formula	symmetry	case	method	remark	formation energy [eV]
Hf3Ta4NbC8	Cm	neutral Ta vacancy (site 4 of 4), 48-atom cell, from the pure elements	HSE06	doubtful: it includes the strain energy of another functional's geometry	5.03
La$_2$MgPt$_3$Sn$_4$	P$\bar{4}$m2	neutral Pt vacancy (4-fold site), 30-atom host supercell, chemical potentials taken from the elemental phases	r2SCAN	-	2.23
MoW$_7$	R$\bar{3}$m	neutral N interstitial defect, 32-atom supercell, W-rich conditions	PBEsol	-	1.00
Al$_3$As$_2$Ga$_5$Sb$_6$	Pm	neutral Al vacancy (next to 4 Sb), 32-atom host supercell, chemical potentials taken from the elemental phases	HSE06	doubtful	2.91
Ge$_2$Si$_2$Ti$_3$V	Pmmm	neutral Ti vacancy (site 3 of 3), 32-atom host supercell, chemical potentials taken from the elemental phases	PBEsol	-	2.10
rock-salt SnSe	Fm-3m	neutral Sn-on-Se antisite, 32-atom cell, Sn-rich	PBEsol	-	0.85
NbSeBr3	P2/c	neutral Nb interstitial, 40-atom cell, from the pure elements	HSE06+D3(BJ)	doubtful: it includes the strain energy of another functional's geometry	0.34
CoHfNi$_4$	F$\bar{4}$3m	neutral Hf vacancy, 24-atom host supercell, chemical potentials taken from the elemental phases	MACE-MPA-0 (machine-learned potential)	-	5.06
Ga2AlP3	P3m1	neutral Al vacancy (site 1 of 2), 36-atom cell, from the pure elements	LDA	doubtful: it includes the strain energy of another functional's geometry	4.96
GaNb$_3$Ru$_4$	R$\bar{3}$m	neutral Nb vacancy (14-fold site), 32-atom host supercell, chemical potentials taken from the elemental phases	PBEsol	-	1.40
Ag$_5$CuSn$_2$	Fmm2	neutral Ag vacancy (site 2 of 5), 32-atom host supercell, chemical potentials taken from the elemental phases	HSE06	doubtful: it includes the strain energy of another functional's geometry	0.50
Co$_2$Ni$_6$Pd	C2/m	neutral antisite Pd on the Ni sublattice (next to 3 Co and 9 Ni), 36-atom host supercell, chemical potentials taken from the elemental phases	PBEsol	-	0.25
CGaMnMo	P6$_3$mc	neutral Mo vacancy, 32-atom host supercell, chemical potentials taken from the elemental phases	r2SCAN	-	1.72
MoN$_6$Ta$_5$	P31m	neutral N vacancy (next to 5 Ta), 36-atom host supercell, chemical potentials taken from the elemental phases	HSE06	doubtful: it includes the strain energy of another functional's geometry	3.26
N$_4$TiW$_3$	Imm2	neutral N self-interstitial, 32-atom host supercell, chemical potentials taken from the elemental phases	optB88-vdW	doubtful: it includes the strain energy of another functional's geometry	4.21
Cd$_3$Mg$_3$S$_5$Te	Cm	neutral S vacancy (site 5 of 5), 36-atom host supercell, chemical potentials taken from the elemental phases	PBEsol	-	3.32